[DD-PBE0 on HSE06 geometries] monoclinic HfO2 (space group P21/c), La on Hf's site next to N on O's site, charge -1, spin 1/2, on the O site with 4 Hf at a mean 2.20 Å, about C1 symmetry, nucleus: Hf with 6 O at 2.04 to 2.29 Å and 1 N at 2.22 Å, 2.22 Å from the atom with the most spin (remark: this charge is never the stable one; the isotropic part lacks core polarization): isotropic component of the ¹⁷⁷Hf hyperfine tensor = -11.4 MHz, dipolar ¹⁷⁷Hf hyperfine coupling constant T (A∥ = a_iso + 2T) = 1.20 MHz